At the MS1 level, CaAl4 [#139] shows a formation energy of -0.2 eV per atom. According to SevenNet-l3i5 (machine-learned potential), TiIrCoIn [#216] has a formation energy of -0.4 eV per atom.